{"formula": "BaSr3O4", "sg": "Pm-3m", "case": "(210) surface", "xc": "r2SCAN", "surface energy [J/m²]": 0.8}
{"formula": "WAl5(20-21) surface", "sg": "P6_322, No. 182", "xc": "r2SCAN", "surface energy [J/m²]": 1.7}